Calculated properties

4H-CSi, interstitial nickel atom, 4H polytype, charge +1, spin 1/2, about Cs symmetry | PBEsol on HSE06 geometries | net spin on all the C atoms 0.61 electrons | net spin on all the Ni atoms 0.29 electrons | net spin on all the Si atoms 0.09 electrons
Si (Fd-3m), Al interstitial at the 90° Shockley partial dislocation, Burgers vector 1/6⟨112⟩, line along ⟨110⟩, glide plane (111), core structure: glide set, with the double-period reconstruction, one defect per 15.4 Å of line | HSE06 on r2SCAN geometries (remark: the same calculation in r2SCAN missed its lab check) | binding energy to the dislocation (positive if they attract, Fermi level 0.09 eV above the valence band) 1.09 eV | binding energy to the dislocation (positive if they attract, Fermi level 0.97 eV above the valence band) 1.24 eV
Al-doped rutile TiO2 with 2 Al replacing Ti and 1 O vacancy per 8 formula units, lowest arrangement found, (101) film at +2% biaxial strain, space group P1, the ideal rutile cell's axes | LDA (remark: the same calculation in PBEsol on the r2SCAN+rVV10 structure missed its lab check) | optical permittivity along a 5.47 | optical permittivity along b 5.51 | optical permittivity along c 6.51
the reaction CHCHCHCCH* → CHCHCCH* + CH* on Al-terminated θ-CuAl2(001) | harmonic transition-state theory on RPBE//rev-vdW-DF2 | log10 of the forward rate constant in s⁻¹ (200 °C) -0.3 | log10 of the forward rate constant in s⁻¹ (300 °C) 2.0 | log10 of the forward rate constant in s⁻¹ (400 °C) 3.6 | log10 of the backward rate constant in s⁻¹ (300 °C, per site at unit coverages) 1.6
In (I4/mmm), slip by [010] on (001) | r²SCAN | slip vector length 3.235 Å
surface reaction RuH2(PF3)4* + H* → RuH(PF3)4* + H2* on the Al-terminated RuAl(100) surface | optB88-vdW//rev-vdW-DF2 (remark: this method puts whole depositions too far uphill) | reaction energy (each species adsorbed separately) -0.76 eV
gas-phase reaction SnCl3(NCO) → SnCl3 + NCO | a collision-limit estimate on CCSD(T)//PBE0-D3(BJ) (remark: not checked against measurements) | log10 of an upper bound on the high-pressure rate constant in s⁻¹ (200 °C) -20.1 | log10 of an upper bound on the high-pressure rate constant in s⁻¹ (300 °C) -13.4 | log10 of an upper bound on the high-pressure rate constant in s⁻¹ (400 °C) -8.7
methylated amorphous SiO2 (a model of SiOCH), with 2.8 Si-CH3 and 1.4 OH per nm², MoO2Cl2 adsorbed on a full inhibitor layer of trimethoxy(propyl)silane (bound by Si(nPr)(OMe)3 + H* → SiC5H13O2* + CH4O; 0.7 per nm²), 1.45 nm² cell, gas at 10 Pa | transition-state theory on HSE06-D3(BJ)//r2SCAN+rVV10 (remark: not checked against measurements; one patch of a glass that a learned potential made; the slab may have a lower form; with estimated vibrations) | log10 of the equilibrium fractional coverage by the intact molecule, ignoring reactions (400 °C) -10.1
reaction H2* → 2 H* on Si-terminated C54-TiSi2(111) precovered with 8.8 Si per nm², 1.36 nm² cell | harmonic transition-state theory on RPBE//rev-vdW-DF2 (remark: DFT didn't follow the whole path) | log10 of the forward rate constant in s⁻¹ (200 °C) -0.6 | log10 of the forward rate constant in s⁻¹ (300 °C) 1.2 | log10 of the forward rate constant in s⁻¹ (400 °C) 2.5 | log10 of the backward rate constant in s⁻¹ (300 °C, per site at unit coverages) 2.3 | log10 of the reaction probability per collision from the gas (300 °C) -10.8
electron-impact cracking of AlFBr gas to AlF⁺ + Br + 2e⁻ | r2SCAN-D4//ωB97X-D3(BJ) (remark: not checked against measurements) | thermochemical threshold energy at 0 K 12.00 eV
decomposition of surface-bound CCHCHC(O)CHC to surface-bound CCHC(O)CHCC and hydrogen adatom on Mo(110) | harmonic transition-state theory on rev-vdW-DF2 (remark: this method missed its lab check on barriers) | log10 of the forward rate constant in s⁻¹ (200 °C) 5.5 | log10 of the forward rate constant in s⁻¹ (300 °C) 6.8 | log10 of the forward rate constant in s⁻¹ (400 °C) 7.8 | log10 of the backward rate constant in s⁻¹ (300 °C, per site at unit coverages) 4.9
Ga2O3 (C2/m), β-gallia-type structure, axes b < c < a, β = 104°, in tension along [001], other stresses relaxed | r²SCAN | transverse strain (along [010], at 8.1% tensile strain) -0.3 % | transverse strain (along [010], at 8.4% tensile strain) -0.5 % | transverse strain (along [010], at 8.8% tensile strain) -0.6 % | transverse strain (along [010], at 10% tensile strain) -1.4 %
gas-phase dissociative electron attachment e⁻ + Ta(NtBu)F3 → TaF3⁻ + NtBu | r2SCAN-D4//ωB97X-D3(BJ) (remark: not checked against measurements) | thermochemical threshold energy at 0 K 5.16 eV
cubic AsGa, nitrogen-for-arsenic substitution adjacent to an arsenic vacancy, charge -1, C1 symmetry, local vibrational mode: the 3rd highest of 3 | r²SCAN | isotope shift of the harmonic wavenumber (¹⁵N in place of ¹⁴N at the defect's N) -12.8 cm-1
gaseous Ru(iPrCp), name: (isopropylcyclopentadienyl)ruthenium | PBE0-D3(BJ)//ωB97X-D3(BJ) | vertical ionization energy 5.54 eV
W(110) (clean surface), HfCl4 adsorbed on a full inhibitor layer of ethanol (bound by EtOH → C2H5O* + ½ H2; 6.7 per nm²), 1.48 nm² cell | optB88-vdW//r2SCAN+rVV10 (remark: not checked against measurements) | molecular adsorption energy (negative if bound) -0.55 eV
β-N4Si3, averaged over directions | r2SCAN + Boltzmann transport (3- and 4-phonon and isotope scattering) (remark: this method missed its lab check; this method makes the pure crystal's conductivity far too high) | lattice thermal conductivity at 200 K 389 W/(m K) | lattice thermal conductivity at 300 K 205 W/(m K) | lattice thermal conductivity at 400 K 135 W/(m K) | lattice thermal conductivity at 600 K 79.8 W/(m K); vs experimental value: thermal conductivity = 29 W/(m K) (ceramic, hot-pressed sintered body)
first transition state in the aqueous cleavage of the Si-N bond of Si(SiH3)2(NH2)-NHSiH3 (a cluster model of silicon-rich nitride) by acid hydrolysis with H3O⁺, 3 further explicit waters, etchant at 1 mol/L, associative path; at this point: Si-O forms and H transfer | ωB97M-V/SMD//B3LYP-D4 | Si-N Wiberg bond order (bond to the leaving group) 0.80 | intrinsic atomic orbital charge on the central Si 0.93 e | intrinsic atomic orbital charge on the leaving N -1.16 e | Si-O Wiberg bond order (forming bond) 0.43
gas-phase reaction e + TeO2F → TeOF + O⁺ + 2e | B2GP-PLYP-D3(BJ)//ωB97X-D3(BJ) (remark: not checked against measurements) | thermochemical threshold energy at 0 K 16.04 eV
wurtzite GaN (P63mc), magnesium-for-gallium substitution, charge -1, no free-carrier scattering, 1e20 defects/cm³, averaged over directions | r2SCAN + T-matrix and Boltzmann transport (remark: this method missed its lab check on dopants that give free carriers; the defect's scattering is probably a little low) | lattice thermal conductivity at 300 K (free paths limited by boundaries to 20 nm) 18.3 W/(m K) | lattice thermal conductivity at 300 K (free paths limited by boundaries to 100 nm) 44.9 W/(m K) | lattice thermal conductivity at 300 K (free paths limited by boundaries to 1000 nm) 95.1 W/(m K)
hydroxylated w-ZnO(0001) with 5.6 bridging OH nm⁻², reaction Hf(NMe2)4 → Hf(NMe2)3* + NMe2* (with further changes of bonds; Hf(NMe2)4 = tetrakis(dimethylamido)hafnium), 1.08 nm² cell | rev-vdW-DF2//r2SCAN+rVV10 (remark: r2SCAN+rVV10 missed its lab check on barriers; crowded by its periodic images; the polar slab has an unscreened field; the saddle may be that of another motion) | transition-state energy (relative to the separated reactants) -2.50 eV
a-InGaZnO4, Ga atom (bonded to 5 O; to 6 O without the defect; 2.32 Å from the defect) at an O vacancy holding two H (charge 0; as two H on metals; the missing O was bonded to 2 In, 1 Ga and 1 Zn; nearest metals In at 2.1 Å, Zn at 2.2 Å, Ga at 2.3 Å, In at 2.6 Å and Zn at 3.0 Å) | r²SCAN (remark: not checked against measurements; a learned potential made the glass; with the core hole its sign may differ) | initial-state Ga 1s binding-energy shift (relative to its element's mean in the defect-free film) -0.09 eV | initial-state Ga 1s binding-energy shift (relative to the same atom without the defect) 0.38 eV
gas-phase dissociation TeMe2⁻ → TeMe + CH3⁻ | ωB97M-V//ωB97X-D3(BJ) (remark: not checked against measurements; the ion is at best metastable) | dissociation energy at 0 K 1.61 eV
gas-phase reaction SiMe2(NMe2)2 + NH3 → SiMe2(NH2)(NMe2) + HNMe2 | transition-state theory on ωB97M-V//PBE0-D3(BJ) (remark: not checked against measurements; the barrier from the reactants' complex may be much higher) | log10 of the rate per molecule in s⁻¹ under 100 Pa of the co-reactant (200 °C) -13.7 | log10 of the rate per molecule in s⁻¹ under 100 Pa of the co-reactant (300 °C) -10.9 | log10 of the rate per molecule in s⁻¹ under 100 Pa of the co-reactant (400 °C) -9.0
fivefold-coordinated site on ScF3(100), ligand transfer F* + Si(CH3)4 → CH3* + SiF(CH3)3, which hands CH3 to a top Sc atom (originally bonded to 5 F), 1.62 nm² cell | r2SCAN+rVV10 | zero-point correction to the activation barrier (from the adsorbed state) -0.06 eV | zero-point correction to the transition-state energy (relative to the separated reactants) -0.04 eV | zero-point correction to the adsorption energy before reaction 0.02 eV
aqueous cleavage of the Si-Si bond of SiF-Si under the dimer of a nine-atom cage cut from Si(100) and capped with H (a cluster model of silicon) by HF, 3 further explicit waters, etchant at 1 mol/L, associative path | ωB97M-V/SMD//B3LYP-D4 (remark: this method missed its lab check) | Gibbs energy of the reactant complex relative to the separated reactants (25 °C) 31.5 kJ/mol | Gibbs energy of the first transition state relative to the separated reactants (Si-F forms and H transfer, 25 °C) 52.4 kJ/mol | Gibbs energy of the intermediate relative to the separated reactants (adduct, 25 °C) 47.3 kJ/mol | Gibbs energy of the second transition state relative to the separated reactants (Si-Si breaks and H transfer, 25 °C) 81.8 kJ/mol | Gibbs energy of the product complex relative to the separated reactants (25 °C) -76.9 kJ/mol
a free-standing (111) film of 5 cation layers cut from cubic P-43m HfO2, with 2 H2O taken up on each face per 44 Å² cell | PBEsol on r2SCAN+rVV10 geometries (remark: not checked against measurements) | energy of the crystal that it was cut from relative to the bulk monoclinic (P21/c) phase 155.8 meV per cation
an adlayer of CH on Si-terminated hexagonal MoSi2(10-11), 1.07 nm² cell | r2SCAN+rVV10//rev-vdW-DF2 (remark: not checked against measurements) | mean formation energy per adsorbate (0.9 per nm², against CH4(g) and H2(g)) 0.98 eV | mean formation energy per adsorbate (3.7 per nm², against CH4(g) and H2(g)) 1.06 eV | mean formation energy per adsorbate (5.6 per nm², against CH4(g) and H2(g)) 1.18 eV
the reaction CH3O* → HCHO* + H* on Ir(211) | r2SCAN+rVV10//rev-vdW-DF2 (remark: the same calculation in rev-vdW-DF2 missed its lab check) | activation barrier from the adsorbed reactant 0.40 eV
pristine (010) facet of Pnma NiSi (smallest lattice constant b), C atom (in CH3; bonded to 3 H, and to Si of the surface; one of 2 alike) of reacted InMe3 (split into CH3In (on Ni and Si) and 2 × CH3 (on Si)), coverage 0.89 per nm² | r2SCAN ΔSCF on r2SCAN+rVV10 geometries (remark: not checked against measurements; the thin slab distorts; the surface is metastable, as it has a lower form; other products may be lower) | core-level C 1s binding-energy shift (relative to C bonded to 3 H and In in gaseous InMe3, after adding the adsorbate-free surface's work function) -1.04 eV | initial-state part of the C 1s shift (relative to C bonded to 3 H and In in gaseous InMe3, after adding the adsorbate-free surface's work function) 0.97 eV | final-state (screening) part of the C 1s shift (relative to C bonded to 3 H and In in gaseous InMe3, after adding the adsorbate-free surface's work function) -2.01 eV
amorphous Ga-Zn-O with Ga:Zn = 2:1, O atom (bonded to 2 Ga and 2 Zn at 1.83 to 2.49 Å), defect-free, quenched sample 2 | LAK on r2SCAN geometries (remark: such values missed their lab check; a learned potential made the glass) | quadrupole coupling C_Q of ¹⁷O -3.75 MHz
α-Al2O3 (R-3c), selenium-for-oxygen substitution, net spin 0 μB at charge +6 and 1 μB at charge +5 | r²SCAN (remark: it has rearranged away from the named sites; an unsure charge correction; one charge would lose its carrier to a band; such barriers missed their lab check, and real ones can be far lower) | classical capture barrier from the configuration-coordinate curves (hole capture at charge +5) 0.78 eV | Marcus capture barrier (hole capture at charge +5) 0.76 eV